{"formula": "Ga2Au2SrBa", "sg": "P-3m1", "xc": "DFT (r2SCAN)", "ρλ along the worst axis [×10⁻¹⁶ Ω m²]": 25.9}
{"formula": "AlCu4Y", "sg": "Cmmm", "xc": "DFT (r2SCAN)", "ρλ along the worst axis [×10⁻¹⁶ Ω m²]": 11.9}
{"formula": "Pu4C2Br5", "sg": "C2/m", "xc": "r²SCAN+rVV10", "ρλ along the worst axis [×10⁻¹⁶ Ω m²]": 395, "current spin polarisation P [%]": 100}
{"formula": "SnCu4Sr2As3", "sg": "P-4m2", "xc": "DFT (r2SCAN)", "ρλ along the worst axis [×10⁻¹⁶ Ω m²]": 74.3}
{"formula": "Ti5Ni2Zn4", "sg": "Pbam", "xc": "DFT (r2SCAN)", "ρλ along the worst axis [×10⁻¹⁶ Ω m²]": 73.0, "current spin polarisation P [%]": -4}
{"formula": "GaRh5Ti2", "sg": "Pbam", "xc": "DFT (r2SCAN)", "ρλ along the worst axis [×10⁻¹⁶ Ω m²]": 27.3}
{"formula": "InAu4Ca2Ge3", "sg": "P-4m2", "xc": "DFT (r2SCAN)", "ρλ along the worst axis [×10⁻¹⁶ Ω m²]": 16.6}
{"formula": "RaCrS3", "sg": "P63/mmc", "xc": "DFT (r2SCAN)", "ρλ along the worst axis [×10⁻¹⁶ Ω m²]": 64.1}
{"formula": "Ta2Am5O12", "sg": "C2/m", "xc": "DFT (r2SCAN)", "ρλ along the worst axis [×10⁻¹⁶ Ω m²]": 172, "current spin polarisation P [%]": 100}
{"formula": "ZnNi4Ti3", "sg": "R-3m", "xc": "DFT (r2SCAN)", "ρλ along the worst axis [×10⁻¹⁶ Ω m²]": 14.9}
{"formula": "BiAl5Sr5", "sg": "P-6m2", "xc": "DFT (r2SCAN)", "ρλ along the worst axis [×10⁻¹⁶ Ω m²]": 282}
{"formula": "RuTiSi", "sg": "Pnma", "xc": "DFT (r2SCAN)", "ρλ along the worst axis [×10⁻¹⁶ Ω m²]": 80.8}
{"formula": "Cu5AuZn2", "sg": "Pbam", "xc": "DFT (r2SCAN)", "ρλ along the worst axis [×10⁻¹⁶ Ω m²]": 10.4}
{"formula": "PdNiLaGe2", "sg": "P4/nmm", "xc": "DFT (r2SCAN)", "ρλ along the worst axis [×10⁻¹⁶ Ω m²]": 24.0}
{"formula": "YCu2Sn2", "sg": "P4/nmm", "xc": "DFT (r2SCAN)", "ρλ along the worst axis [×10⁻¹⁶ Ω m²]": 20.6}
{"formula": "Sc2Zr4Sn3C3", "sg": "C2/c", "xc": "DFT (r2SCAN)", "ρλ along the worst axis [×10⁻¹⁶ Ω m²]": 32.4}
{"formula": "YMg4Ru", "sg": "Cmmm", "xc": "DFT (r2SCAN)", "ρλ along the worst axis [×10⁻¹⁶ Ω m²]": 29.8}
{"formula": "Ni7SiAs2P2", "sg": "I4/mmm", "xc": "DFT (r2SCAN)", "ρλ along the worst axis [×10⁻¹⁶ Ω m²]": 156}
{"formula": "CoNi3Se8", "sg": "C2/m", "xc": "r²SCAN+rVV10", "ρλ along the worst axis [×10⁻¹⁶ Ω m²]": 29.9}
{"formula": "In4Mg7Ba3", "sg": "C2/m", "xc": "DFT (r2SCAN)", "ρλ along the worst axis [×10⁻¹⁶ Ω m²]": 37.9}
{"formula": "Ni15TiGe4", "sg": "P4/mmm", "xc": "DFT (r2SCAN)", "ρλ along the worst axis [×10⁻¹⁶ Ω m²]": 36.6}
{"formula": "Pu6PaO12", "sg": "R-3", "xc": "r²SCAN+U", "ρλ along the worst axis [×10⁻¹⁶ Ω m²]": 367, "current spin polarisation P [%]": 100}
{"formula": "NiPt3", "sg": "I4/mmm", "xc": "DFT (r2SCAN)", "ρλ along the worst axis [×10⁻¹⁶ Ω m²]": 7.70, "current spin polarisation P [%]": -10}
{"formula": "InPd2Mg3La3", "sg": "P-62m", "xc": "DFT (r2SCAN)", "ρλ along the worst axis [×10⁻¹⁶ Ω m²]": 36.9}